First-principles data

LDA predicts that monoclinic ordered GeS₀.₂₅Te₀.₇₅ (space group Pm) ((010) biaxial strain, ε = +4.5%) has a ⟨σ_∥⟩ (tension positive) of 2.422 GPa.